{"compound": "tetragonal BaTiO3", "space_group": "P4mm", "system": "Y on Ti's site", "method": "r2SCAN", "remark": "the perfect host is probably unstable at 0 K", "shortest Y–O bond length, q = +1 [Å]": 2.15, "distance of the Y atom from the lattice site, charge +1 [Å]": 0.07}
{"compound": "breaking of the Al-N bond in a cluster model of AlN, AlCl2(H2O)-NHAl(OH)2(H2O), on reaction with HCl in the aqueous phase", "system": "3 further explicit waters, etchant at 1 mol/L, its parts already together, a path on which the metal first binds the new group", "method": "LC-ωPBE-D3(BJ)/SMD//B3LYP-D4", "remark": "this method missed its lab check; includes the metal's uptake of water; the metal may hold too few waters; forms with a further bridge, which can be much lower, were left out", "Gibbs free energy change at 25 °C from the separated reactants to transition state 1 (Al-Cl bond-forming step) [kJ mol⁻¹]": -7.2, "Gibbs energy with respect to the infinitely separated reactants of the intermediate with the bond intact and a new group other than water coordinated to the metal at 25 °C [kJ mol⁻¹]": -16.6, "Gibbs energy at 25 °C of the second transition state, where the aluminum–nitrogen bond breaks, referenced to infinitely separated reactants [kJ mol⁻¹]": 42.9, "G(product complex) − G(separated reactants) at 25 °C [kJ mol⁻¹]": -70.7}
{"compound": "beta-Ga2O3", "space_group": "No. 12", "system": "Mg substitutional on Ga adjacent to a Ga vacancy (Mg_Ga–V_Ga), on the Ga site with 4 O neighbours at a mean 1.84 Å and the Ga site with 6 O neighbours at a mean 2.00 Å, net spin 2 μB at charge -2 and 1 μB at charge -3, in a metastable form at charge -2", "method": "HISS", "remark": "the pair isn't bound at some charges; an unsure charge correction; its two charges lie on unlike sites; this method missed its lab check", "(−2/−3) charge transition level above the VBM [eV]": 2.38, "(−2/−3) charge transition level below the CBM [eV]": 3.01}
{"compound": "one Zn-for-Al substitution 2.9 Å deep in NiAl(100) with Al termination", "method": "rev-vdW-DF2", "remark": "this method missed its lab check on pure metals; the clean slab may be magnetic", "substitutional formation energy E_form (Zn supplied by solid zinc, Al removed to solid aluminum) [eV]": 0.67}
{"compound": "reaction Mo(C6H6)* → Mo* + C6H6* on Mo/Si-terminated tetragonal MoSi2(110)", "method": "harmonic transition-state theory on optB88-vdW//rev-vdW-DF2", "remark": "the same calculation in rev-vdW-DF2 missed its lab check on barriers", "log10(k_f/s⁻¹) at 200 °C": -5.9, "log10(k_f/s⁻¹) at 300 °C": -2.5, "log10(k_f/s⁻¹) at 400 °C": -0.1, "log10 of the backward rate constant in site⁻¹ s⁻¹ at 300 °C and unit coverages": 10.4}
{"compound": "amorphous Al2O3 with 7.2 F per nm²", "system": "ligand transfer F* + GaCl3 → Cl* + GaFCl2, which hands Cl to a top Al atom (originally bonded to 2 O and 2 F), 1.11 nm² cell", "method": "HSE06-D3(BJ)//r²SCAN+rVV10", "remark": "not checked against measurements; one patch of a glass that a learned potential made; the surface is metastable, as it has a lower form", "binding energy of the reactant on the surface before reaction (negative if bound) [eV]": -1.59, "E_rxn, isolated reactants to isolated products [eV]": 0.55, "reaction energy from the separated reactants to the adsorbed products, before desorption [eV]": -0.52, "E_des of the gaseous product [eV]": 1.07}
{"compound": "the reaction Al(CH3)2* + RhCl(CO)2* → Al(CH3)2Cl* + Rh(CO)2* on Rh(100)", "method": "RPBE//rev-vdW-DF2", "activation barrier from reactants adsorbed at infinite separation [eV]": 0.44}
{"compound": "ZrHfO4", "space_group": "No. 7", "system": "C substitutional on O adjacent to an Y substitutional on Hf (C_O–Y_Hf), polar orthorhombic phase, Hf and Zr in alternate (001) planes, charge 0, spin 1/2, on the O site with 2 Hf and 2 Zr at a mean 2.19 Å, about C1 symmetry, nucleus: Hf with 6 O at 2.07 to 2.24 Å and 1 C at 2.41 Å, 2.41 Å from the atom with the most spin", "method": "HSE06", "remark": "this charge is never the stable one", "net unpaired spin inside the atomic Voronoi polyhedron [electrons]": 0.050, "PAW-sphere s spin population of the atom [electrons]": 0.002, "integrated p spin density inside the atomic PAW sphere [electrons]": 0.004, "d-projected spin magnetization within the atom's PAW sphere [electrons]": 0.036}
{"compound": "Cl-covered Ta(110) at a coverage of 19.6 Cl atoms/nm², starting from the clean surface", "system": "removal of one surface atom as TaCl5(g), 0.92 nm² cell", "method": "RPBE//r²SCAN+rVV10", "remark": "not checked against measurements; a rebuilt layer, which a real surface needn't reach; an upper bound", "minimum removal energy over the sites sampled, any ligands coming from the surface [eV]": -3.99}
{"compound": "gaseous FeF2(CO)3", "system": "name: tricarbonyldifluoroiron", "method": "G0W0@ωB97X-D3(BJ)//ωB97X-D3(BJ)", "remark": "not checked against measurements", "vertical ionization energy from occupied level 1 (counted from the HOMO, degenerate levels as one) [eV]": 8.5, "vertical ionization energy from occupied level 2 (counted from the HOMO, degenerate levels as one) [eV]": 10.0, "vertical ionization energy from occupied level 3 (counted from the HOMO, degenerate levels as one) [eV]": 11.4, "vertical ionization energy from occupied level 4 (counted from the HOMO, degenerate levels as one) [eV]": 11.4, "vertical ionization energy from occupied level 5 (counted from the HOMO, degenerate levels as one) [eV]": 11.9, "vertical ionization energy from occupied level 6 (counted from the HOMO, degenerate levels as one) [eV]": 12.2}
{"compound": "reactant complex of the gas-phase protolysis Ru(CH3)Cp(CO)2 + HCOOH → Ru(HCOO)(CH3)(CO)2 + CpH", "system": "singlet", "method": "ωB97X-D3(BJ)", "r_Ru–C (bond cleaved in the reaction) [Å]": 2.24, "Mayer bond order of the reaction's scissile Ru–C bond": 1.95, "r_H–O (bond cleaved in the reaction) [Å]": 0.98, "Mayer bond order of the reaction's scissile H–O bond": 0.90, "r(Ru–O) for the bond made in the reaction [Å]": 3.59, "bond order (Mayer) of the Ru–O bond formed on going from reactants to products": 0.00}
{"compound": "Re", "space_group": "No. 194", "system": "magnesium on a rhenium site at an I2-type (0001) stacking fault", "method": "r2SCAN", "net atomic charge of Mg from Bader analysis, site nearest the fault plane [e]": 1.60, "nearest-neighbor distance of Mg on the site nearest the fault plane [Å]": 2.793, "magnesium Bader net charge away from the fault (bulk-like site) [e]": 1.59, "Mg nearest-neighbour distance far from the fault plane [Å]": 2.774, "defect relaxation volume away from the fault, in the bulk-like region [Å^3]": 1.5}